Calculated properties

Formula; Space group; Theory; Remark; Result
Er2Ni2Sn; P4/mbm, no. 127; r2SCAN; metallic, and in good metals electrons carry most of the heat; "K/G 2.46; compressional wave velocity 3.89 km/s; vt 2.00 km/s; mean sound velocity vm 2.24 km/s; θD 250 K; minimum phonon thermal conductivity 0.62 W/m·K"
Y6Sb5Se; C2/m, no. 12; r2SCAN+rVV10; -; "average Bader volume of Y 16.7 Å^3; average Bader volume of Sb 41.6 Å^3; average Bader volume of Se 34.8 Å^3"
Ba2NiBr6; P21/c, no. 14; r2SCAN+U+rVV10; -; ΔHf -1.91 eV atom⁻¹
MgMn3Ru3As4; P-6m2, no. 187; r2SCAN; -; magnetic moment 0.88 μ_B/atom